{"formula": "antiperovskite Ti3AlC", "case": "neutral Al vacancy, Al-rich chemical potentials", "xc": "DFT (r2SCAN)", "ΔE_f [eV]": 3.85}
{"formula": "SrSnS3", "sg": "Pnma, no. 62", "case": "self-trapped electron polaron", "xc": "DFT (r2SCAN)", "remark": "no self-trapped carrier was found", "polaron self-trapping energy [eV]": 0.00}
{"formula": "stannite CuZn2GaSe4", "sg": "I-42m", "case": "Fe on Zn's site, in the growth that favours it most", "xc": "r²SCAN with HSE06 band edges", "remark": "further charges may be stable", "formation energy (E_F = E_g/2) [eV]": 0.23}
{"formula": "FeCo3Ga4(110) surface", "sg": "P4/mmm, no. 123", "case": "FeCo3Ga4-terminated, with FeCo3Ga4 beneath", "xc": "DFT (r2SCAN)", "out-of-plane displacement of outer iron atoms (positive away from the slab centre) [Å]": -0.09, "out-of-plane displacement of outer cobalt atoms (positive away from the slab centre) [Å]": 0.01, "out-of-plane displacement of outer gallium atoms (positive away from the slab centre) [Å]": 0.13}